formula  space group  functional  net moment [μB/atom]
cubic VCo$_3$N  Pm$\bar{3}$m  LAK  1.25